compound; space group; system; observed; theory; remark; result
ordered FeSe0.5S1.5; R-3, no. 148; -; -; HSE06 hybrid DFT; -; calculated E_gap 1.84 eV
CuCl2; C2/c; -; CuCl2 (C2/m): density 3.386 g/cm³ (anhydrous); r2SCAN+rVV10; -; mass per unit volume 3.67 g/cc
PtSnI6; R3; -; -; an optimally tuned hybrid (PBE-based); -; "tuned fraction of short-range exact exchange 34.8 %; ⟨r²⟩ − ⟨r⟩² of the Wannier function used for tuning 2.34 Å²"
CdNiO2; R-3m, no. 166; -; -; r2SCAN+U; -; ΔEf -1.21 eV/atom
CoIr3; Pm-3m, no. 221; -; -; r2SCAN meta-GGA; -; net spin moment 0.00 μ_B/atom
MgMnF4; Cmc2_1, no. 36; -; -; DFT (PBE); -; "mass per unit volume 3.21 g/cc; energy relative to competing phases 95 meV/atom; cohesive energy (E_coh) 4.50 eV/atom"
CoFe4GaO8; R3m, no. 160; -; -; r2SCAN+U; -; net spin moment 0.57 μ_B/atom
Zn2Ti3O8; P4_332, no. 212; -; -; r2SCAN meta-GGA; -; average volume per atom 11.3 Å^3/atom
La2MnNbO6; P21/c; -; -; r2SCAN+U; -; "site magnetic moment (max.) 4.18 μ_B; μ_0M_s 0.35 T; lowest energy among non-FM spin configurations, referenced to FM 16 meV per magnetic atom"
Li4ZnF6; C2, no. 5; compare: mixture; -; DFT-LDA; -; "volume in the local-density approximation 8.72 Å^3/atom; energy of formation ΔEf (DFT-LDA) -2.968 eV/atom"
Cu2Mn3O8; C2/m, no. 12; -; -; r2SCAN meta-GGA; the magnetic order is undecided; "site magnetic moment (max.) 2.53 μ_B; μ_0M_s 0.24 T; absolute DOS spin polarization at EF 100 %; lowest energy among non-FM spin configurations, referenced to FM -3 meV per magnetic atom"
Li2SrMgF6; P1, no. 1; -; -; HSE06, on the structure from HSE06, of the electrons alone; -; "HSE06 refractive index 1.376; HSE06 birefringence 0.011"
NiGeP2; Immm, no. 71; -; -; DFT (PBE); -; calculated E_gap 0.00 eV
Zn3H2Cl4; Fdd2; -; -; r2SCAN meta-GGA; -; ΔEf -0.90 eV/atom
Tl3ZnBr5; I4/mcm, no. 140; -; -; a fit to the RPA's screening (on r2SCAN's bands); -; range-separation parameter of the model dielectric function 1.17 Å⁻¹
Co2F7; C2221; -; -; r2SCAN+U; -; "mass per unit volume 3.94 g/cc; energy relative to competing phases 42 meV/atom"